- tetragonal AuCsI₃: r²SCAN separation ΔE between the top valence band and the next lower band at the hole band edge 0.39 eV
- N₂SiSn [Cmce]: r²SCAN separation ΔE between the top valence band and the next lower band at the hole band edge 1.04 eV, minimum CB to CB+1 separation ΔE_min around the CBM 0.95 eV, smallest energy separation to the next band among states near the valence band maximum 0.79 eV, splitting between the spin-up and spin-down conduction band minima 0.00 eV, energy separation between the VBM and the opposite-spin valence band edge 0.00 eV
- Sr2Mn2SbAsF2 [P4mm]: r²SCAN separation ΔE between the top valence band and the next lower band at the hole band edge 0.00 eV, minimum CB to CB+1 separation ΔE_min around the CBM 0.00 eV, smallest energy separation to the next band among states near the valence band maximum 0.00 eV
- BiIMg₂ [R-3m]: r2SCAN+rVV10 separation ΔE between the top valence band and the next lower band at the hole band edge 0.00 eV, minimum CB to CB+1 separation ΔE_min around the CBM 0.17 eV, smallest energy separation to the next band among states near the valence band maximum 0.00 eV, limited DOS effective mass of electrons 1.26 m0